Simulation summary

1. CuYCaS₃ (Pnma): r²SCAN mean atoms-in-molecules (AIM) basin volume for Ca 13.9 Å3, mean atoms-in-molecules (AIM) basin volume for Y 14.1 Å3, mean atoms-in-molecules (AIM) basin volume for Cu 12.6 Å3, mean atoms-in-molecules (AIM) basin volume for S 29.0 Å3